DFT-PBEsol run on ordered Hf0.5Zr0.25Ti0.25O2 (space group No. 1) finished: formation energy = -3.51 eV per atom
DFT-PBEsol run on InGaO3 (space group No. 148) finished: formation energy = -1.79 eV per atom
vdW-DF-cx run on boron nitride (space group No. 194), optimized from the NiAs prototype (remark: doubtful: it includes the strain energy of another functional's geometry) finished: formation energy = 0.34 eV per atom [experiment: BN (phase not stated): formation enthalpy = -60.7 kcal/mol, or -1.32 eV/atom (powder, 298 K, combustion calorimetry)]
DFT (LDA) run on Mg2PCl (space group No. 187) finished: formation energy = -0.96 eV per atom